DFT results

HfC (Fm-3m), dissolved Ti, rich limits set by the pure elements or spontaneous vacancies, ignoring other compounds by RPBE on r2SCAN geometries (remark: the same calculation in r2SCAN missed its lab check; this route is in doubt) -> activation energy for Hf-vacancy-mediated diffusion at equilibrium under Hf-rich conditions, referenced to the most stable site 12.11 eV, Q (V_Hf mechanism, equilibrium, C-rich, from the most stable site) 10.99 eV